Calculated properties

Crystal & Space group & System & Method & E$_{strained}$ − E$_{unstrained}$ [meV atom⁻¹] & Mean biaxial stress (tension positive) [GPa] \\
\hline
tetragonal ordered Zr$_{0.75}$Ti$_{0.25}$O$_{2}$ & I-42m, #121 & +1.6% (001) biaxial strain, out-of-plane dimension fixed & PBEsol & 8.906 & 8.414 \\